DFT results

Compound & Symmetry & Theory & E_f [eV/atom] \\
\hline
intermetallic CoIn₂Sn & #136 & r2SCAN & 0.1 \\
PbHf₂SnSe₂S₄ & #31 & r²SCAN+rVV10 & -1.3 \\
thorium copper phosphide (ThCu₂P₂) & #164 & r2SCAN & -0.9 \\
molybdenum carbide (Mo₃₅C₄) & #139 & r2SCAN & 0.0 \\
Li₁₆Ni₄MoO₄(PO₄)₇ & #1 & r²SCAN+U & -2.4 \\
zirconium nitride (Zr₁₅N₁₆) & #2 & r2SCAN & -1.9 \\
SrY3GaS3 & Pm-3m & r2SCAN & -1.9 \\
Ag2WS4 & I-42m & r2SCAN & -0.4 \\